Formula  Symmetry  Method  Result
Ti4Co5Al  P4/mmm  DFT (r2SCAN)  volume 13.0 Å³ per atom
Ba5Nb2O9(O2)  C2/c, no. 15  r2SCAN + SOC  valence spin splitting 0.00 meV; valence spin splitting coefficient α 0.00 eV Å; conduction spin splitting 0.00 meV; conduction spin splitting coefficient α 0.00 eV Å
Mo4Al  I4/m  DFT (r2SCAN)  interband ε2 (0.5 eV) 58; interband ε2 (0.75 eV) 56; interband ε2 (1 eV) 42; interband ε2 (1.25 eV) 34; interband ε2 (1.5 eV) 37; interband ε2 (2 eV) 40
Ca(SH)Br  P63mc, no. 186  r2SCAN+rVV10  energy above hull 29 meV/atom; cohesive energy 3.80 eV/atom; density 2.61 g/cm³
Zr-Mo-Ir compound Zr6MoIr5  Cmmm, no. 65  DFT (r2SCAN)  interband ε2 (0.5 eV) 65; interband ε2 (0.75 eV) 41; interband ε2 (1 eV) 30; interband ε2 (1.25 eV) 24; interband ε2 (1.5 eV) 23; interband ε2 (2 eV) 22
C16H12FNO5S  P-1, no. 2  r2SCAN+rVV10  volume 10.3 Å³ per atom
W-Ni-Cu compound WNi6Cu  P4/mmm, no. 123  DFT (r2SCAN)  formation energy -0.03 eV per atom
Sc5As4P  I4/m, no. 87  DFT (r2SCAN)  bulk modulus 94 GPa
lanthanum copper tungsten oxide LaCuW2O8  P-1, no. 2  DFT (r2SCAN)  elastic constant (C11) 141 GPa; elastic constant (C12) 74.6 GPa; elastic constant (C13) 47.7 GPa; elastic constant (C22) 215 GPa; elastic constant (C23) 79.4 GPa; elastic constant (C33) 101 GPa
calcium iridium fluoride CaIrF6  C2/m, no. 12  DFT (r2SCAN)  electrons per atom (filled shells, Ir 5d) 6.4; band centre from the valence band top (filled shells, Ir 5d) -3.26 eV; electrons per atom (filled shells, F 2p) 5.6; band centre from the valence band top (filled shells, F 2p) -4.58 eV
Y3Mg3RhPtCu  P-6  DFT (r2SCAN)  absorption of a small sphere in water (400 to 700 nm) 20 μm²/μm³; absorption of a small sphere in water (700 to 1350 nm) 5.3 μm²/μm³
ZrTiSi4  Amm2  DFT (r2SCAN)  electrons per atom (filled shells, Zr 4d) 3.4; band centre from the Fermi level (filled shells, Zr 4d) -3.01 eV; electrons per atom (filled shells, Ti 3d) 3.2; band centre from the Fermi level (filled shells, Ti 3d) -2.55 eV; electrons per atom (filled shells, Si 3p) 2.8; band centre from the Fermi level (filled shells, Si 3p) -4.30 eV